First-principles data

When the neutral point defect Rb$_\text{i}$ in Cs$_2$RbAlCl$_6$ (cesium rubidium aluminum chloride) [Fm-3m, no. 225] (30-site supercell, all Δμ = 0 relative to the elemental phases) is calculated with LDA (remark: doubtful: it includes the strain energy of another functional's geometry), the defect formation enthalpy ΔH$_f$ is 0.5 eV. We ran v2-sregTM on the (1 1 0) facet of intermetallic Ni$_3$Ga$_2$Al [P4/mmm, no. 123] (8.1 Å thick) and found that its theoretical electronic band gap is 0.0 eV.